ScLaInSn (space group F-43m) / DFT-HSE06 (remark: without LO-TO splitting) / highest zone-center phonon frequency 137 cm⁻¹
L12 VIr3, +3% uniaxial strain along [001] / WC (remark: without LO-TO splitting) / highest zone-center phonon frequency 184 cm⁻¹
RbNaAuBi (space group Ama2) / DFT-r2SCAN (remark: without LO-TO splitting) / highest zone-center phonon frequency 151 cm⁻¹
AgNCO (space group Cmcm), +2% biaxial strain in the (100) plane, other dimensions held / DFT (LDA) (remark: doubtful: it relaxed to a cell whose proportions differ from the given one's by over 8%; without LO-TO splitting) / highest zone-center phonon frequency 2168 cm⁻¹